Calculated properties

crystal  symmetry  functional  calculated band gap [eV]
monoclinic RhIrSe3  P2_1/c  hybrid DFT (HSE06)  0.60